With r2SCAN, we obtain for monoclinic lanthanum niobium silicide La₂Nb₃Si₄ (#14) a ρ × λ (worst axis) of 42.2 ×10⁻¹⁶ Ω m².
With HSE06, we obtain for BiUTiO6 (P-31c) a computed min. direct gap of 3.16 eV.
With r2SCAN, we obtain for cubic strontium manganese antimonide SrMn₄Sb₁₂ (#204) a modulus of rigidity of 29.2 GPa, a Young's modulus of 71.5 GPa, a Poisson's ratio (μ) of 0.23, a D_calc of 6.57 g/cm^3, a modulus of hydrostatic compression of 43.4 GPa and an A^U of 0.30.
With r2SCAN, we obtain for trigonal sodium barium silver hydride NaBaAgH₄ (#156) a per-atom electron population of the occupied Ba(5p) states of 6.0, an occupied Ba 5p band center relative to the valence band maximum of -12.74 eV, a per-atom electron population of the occupied Ag(4d) states of 9.8, an occupied Ag 4d band center relative to the valence band maximum of -3.69 eV, a per-atom electron population of the occupied H(1s) states of 1.5 and an occupied H 1s band center relative to the valence band maximum of -2.56 eV.
Calculations on Ba2PtAu2 (C2/m) with r2SCAN yield an unscreened free-electron (Drude) plasma energy of 2.79 eV, a lowest principal unscreened plasma frequency of 2.35 eV, a solar absorptance at zero transmittance of 57 %, a VLT (10 nm film) of 39 %, a width of the hyperbolic region of 0.00 eV and a mean ε2 over 800–2500 nm (interband only, no Drude term) of 15.
Calculations on rhombohedral ZnSn(SO₄)₃ (#161) with r2SCAN yield a Vzz(Zn) of 0.42 ×10²¹ V/m², an asymmetry parameter of the electric field gradient at Zn of 0.00, a magnitude of e²qQ/h at the Zn site of 1.25 MHz, a highest-frequency Zn NQR line of 0.376 MHz, a Vzz(Sn) of 0.77 ×10²¹ V/m² and an asymmetry parameter of the electric field gradient at Sn of 0.00.
Calculations on orthorhombic bismuth selenide Bi₃Se₄ (#65) with r2SCAN+rVV10 yield a reflectivity for light of wavelength 450 nm of 61 %, a reflectivity for light of wavelength 550 nm of 55 %, a reflectivity for light of wavelength 633 nm of 52 % and a reflectivity for light of wavelength 650 nm of 51 %.
With r2SCAN+U+rVV10, we obtain for rhombohedral CH₂CoO₃ (#148) an electron effective mass in the ab plane of 27 m₀ and a conduction-band effective mass along c of 37 m₀.
With r2SCAN+rVV10, we obtain for monoclinic potassium nickel plutonium selenide KNiPuSe₃ (#11) a DOS at EF with SOC of 0.62 per eV per atom.
Calculations on orthorhombic BeIBr (#46) with r2SCAN+rVV10 yield a me* (DOS) of 1.3 m₀, a Nc at 300 K of 3.8e+19 cm^-3, an energy separation to the next conduction band of 0.24 eV, a hole effective mass mp* of 4.4 m₀, a density of states effective mass of holes of 7.1 m₀ and a VB effective density of states at 300 K of 4.7e+20 cm^-3.
With r2SCAN+rVV10, we obtain for triclinic C₂₀H₃₂Ag₂N₆O₆P₂ (#2) a hole mass 6° off the a-axis of 0.89 m₀, a m*h (14° off [111]) of 9.5 m₀ and a m*h (12° off [01−1]) of 41 m₀.
With r2SCAN, we obtain for Y5Sc3Se8 (R-3m) a reflectivity for light of wavelength 450 nm of 13 %, a reflectivity for light of wavelength 550 nm of 50 %, a reflectivity for light of wavelength 633 nm of 71 % and a reflectivity for light of wavelength 650 nm of 73 %.